Calculated properties

Y$_{4}$Al$_{2}$O (I4/mmm, no. 139), constrained to the Y$_{4}$In$_{2}$O lattice
functional: WC
remark: doubtful: the average over energy may be far from the value at the Fermi level itself, and can even change the other way
density of states within about 0.2 eV of the Fermi energy: 0.589 states/eV per atom

CuAl5 (P-3m1)
functional: r2SCAN
density of states within about 0.2 eV of the Fermi energy: 0.388 states/eV per atom
directionally averaged bare plasma frequency: 9.065 eV
intraband plasma energy for polarisation parallel to the basal plane: 9.654 eV
c-axis unscreened plasma energy: 7.751 eV
⟨ρλ⟩ (orientational average): 6.993 10⁻¹⁶ Ω m²
resistivity–mean free path product in the basal plane: 6.289 10⁻¹⁶ Ω m²